DFT results

* C₂H₄ adsorbed on the clean W(110) surface, associative (non-dissociative) adsorption at 0.88 nm⁻²: rev-vdW-DF2 shortest bond from adsorbate C to surface W 2.18 Å